First-principles data

RbMgH2F (#123), ε_[110] = +2.25%, uniaxial by SOGGA11 -> εs 21
InGa2N2As (Imm2), -1.5% biaxial strain in the (001) plane by HSE06 -> electronic DOS in a window of about ±0.2 eV centered on the Fermi energy 0.084 states/eV per atom, E(ε) − E(0) 3.252 meV/atom, avg. in-plane stress (+ = tension) -2.252 GPa